First-principles data

## P4mm PbTiO<sub>3</sub>(001) ferroelectric capacitor with RuO<sub>2</sub>-terminated SrRuO<sub>3</sub>(001) top and bottom electrodes in short circuit, ferroelectric thickness 17 cation layers, PbO terminal planes, -1% strain along both in-plane axes, cubic perovskite SrRuO<sub>3</sub> contacts strained to match the film, ideally abrupt interfaces, one domain
r2SCAN+rVV10 results
remark: not checked against measurements; carriers spilled into the film in r2SCAN+rVV10, so barriers and fields reflect a pinned band edge, not the interface
zero-field out-of-plane polarisation of the structure at the centre of the film: 80.3 μC/cm²

## (111)-oriented polar orthorhombic Hf<sub>0.5</sub>Zr<sub>0.5</sub>O<sub>2</sub> (space group Pca2_1) between short-circuited (0001)-oriented ruthenium electrodes, 6 cation planes thick, ordered alloy, hcp Ru strained to fit the film, abrupt single-domain model, polarization counted from cubic fluorite, with 1/2 O added and 1/2 H added for each outermost cation at its top interface, polarized toward the top interface
r2SCAN+rVV10 results
remark: not checked against measurements; the film became distorted at an interface
out-of-plane polarization change ΔP<sub>z</sub> from cubic fluorite to the film-center structure at zero field: 43.0 μC/cm²
electric displacement field (D) at the film midplane: 45.0 μC/cm²
out-of-plane lattice strain in the center of the film relative to bulk under the same in-plane strain: -0.5 %
mean bulk cation–anion polar displacement along the out-of-plane direction: 0.17 angstrom

## a shorted capacitor of wurtzite Zn0.67Mg0.33O (0001) between Ti-ended TiN(111) electrodes, 8 cation planes thick, ordered alloy with zigzag chains of the rarer cation, rock-salt TiN strained to fit the film, single domain
r2SCAN+rVV10 results
remark: not checked against measurements; the electrode is strained by up to 6.1%; an interface reacted; carriers spilled into the film in r2SCAN+rVV10, so barriers and fields reflect a pinned band edge, not the interface
polarization along the film normal for the mid-film geometry at zero electric field, with respect to the layered hexagonal structure: 86.8 μC/cm²
electric displacement field (D) at the film midplane: 90.0 μC/cm²

## P4mm PbZr<sub>0.5</sub>Ti<sub>0.5</sub>O<sub>3</sub>(001) ferroelectric capacitor with RuO<sub>2</sub>-terminated SrRuO<sub>3</sub>(001) top and bottom electrodes in short circuit, 17 cation planes thick, ending in PbO, ordered alloy, cubic perovskite SrRuO3 strained to fit the film, abrupt single-domain model
r2SCAN+rVV10 results
remark: not checked against measurements
zero-field out-of-plane polarisation of the structure at the centre of the film: 76.4 μC/cm²
out-of-plane lattice strain in the center of the film relative to bulk under the same in-plane strain: -0.7 %
mean bulk cation–anion polar displacement along the out-of-plane direction: 0.42 angstrom

## (001)-oriented polar orthorhombic Hf<sub>0.5</sub>Zr<sub>0.5</sub>O<sub>2</sub> (space group Pca2_1) between short-circuited (110)-oriented molybdenum electrodes, bcc molybdenum constrained to the film's in-plane cell, ordered alloy 8 cationic layers thick, one domain, sharp interfaces, 1/2 surplus hydrogen per outer-layer cation on the top-electrode side, polarization defined against cubic fluorite and pointing away from that side
r2SCAN+rVV10 results
remark: not checked against measurements
out-of-plane polarization change ΔP<sub>z</sub> from cubic fluorite to the film-center structure at zero field: 54.1 μC/cm²
electric displacement field (D) at the film midplane: 53.8 μC/cm²
out-of-plane lattice strain in the center of the film relative to bulk under the same in-plane strain: 0.0 %
mean bulk cation–anion polar displacement along the out-of-plane direction: 0.29 angstrom

## shorted MFM capacitor with a Pca21 ZrO<sub>2</sub>(001) ferroelectric layer and LaNiO<sub>3</sub>(001) electrodes (LaO termination), 8 cation planes thick, cubic perovskite LaNiO3 strained to fit the film, abrupt single-domain model, polarization counted from cubic fluorite
r2SCAN+rVV10 results
remark: not checked against measurements; the electrode is strained by up to 5.7%; an electrode reconstructed
out-of-plane polarization change ΔP<sub>z</sub> from cubic fluorite to the film-center structure at zero field: 51.4 μC/cm²
electric displacement field (D) at the film midplane: 50.6 μC/cm²
out-of-plane lattice strain in the center of the film relative to bulk under the same in-plane strain: 0.1 %

## Pt(001)/P4mm-PbTiO<sub>3</sub>(001)/Pt(001) junction in short circuit, 9 cation planes thick, ending in TiO2, fcc Pt strained to fit the film, abrupt single-domain model
r2SCAN+rVV10 results
remark: not checked against measurements; the film is so thin that its interfaces distort its middle; a band edge is near the Fermi level in r2SCAN+rVV10, so carriers may spill into the film
zero-field out-of-plane polarisation of the structure at the centre of the film: 73.8 μC/cm²
electric displacement field (D) at the film midplane: 71.6 μC/cm²

## (001)-oriented polar orthorhombic Hf<sub>0.5</sub>Zr<sub>0.5</sub>O<sub>2</sub> (space group Pca2_1) between short-circuited (110)-oriented tungsten electrodes, 8 cation planes thick, ordered alloy, bcc W strained to fit the film, abrupt single-domain model, polarization counted from cubic fluorite, with Nb in place of all the outermost cations and 1/2 O added for each outermost cation at its top interface, polarized away from the top interface
r2SCAN+rVV10 results
remark: not checked against measurements
out-of-plane polarization change ΔP<sub>z</sub> from cubic fluorite to the film-center structure at zero field: 57.8 μC/cm²
electric displacement field (D) at the film midplane: 58.4 μC/cm²
out-of-plane lattice strain in the center of the film relative to bulk under the same in-plane strain: -0.2 %
mean bulk cation–anion polar displacement along the out-of-plane direction: 0.29 angstrom

## shorted MFM capacitor with a Pca21 Hf<sub>0.5</sub>Zr<sub>0.5</sub>O<sub>2</sub>(001) ferroelectric layer and SrVO<sub>3</sub>(001) electrodes (SrO termination), 8 cation planes thick, ordered alloy, cubic perovskite SrVO3 strained to fit the film, abrupt single-domain model, polarization counted from cubic fluorite
r2SCAN+rVV10 results
remark: not checked against measurements; the electrode is strained by up to 6.8%
out-of-plane polarization change ΔP<sub>z</sub> from cubic fluorite to the film-center structure at zero field: 61.8 μC/cm²
out-of-plane lattice strain in the center of the film relative to bulk under the same in-plane strain: -0.5 %

## (001)-oriented polar orthorhombic HfO<sub>2</sub> (space group Pca2_1) between short-circuited (0001)-oriented rhenium electrodes, 8 cation layers thick, hcp Re strained to match the film, abrupt interfaces, single domain, polarization relative to cubic fluorite
r2SCAN+rVV10 results
remark: not checked against measurements; the electrode is strained by up to 5.3%
out-of-plane polarization change ΔP<sub>z</sub> from cubic fluorite to the film-center structure at zero field: 65.1 μC/cm²
electric displacement field (D) at the film midplane: 67.8 μC/cm²
out-of-plane lattice strain in the center of the film relative to bulk under the same in-plane strain: -0.5 %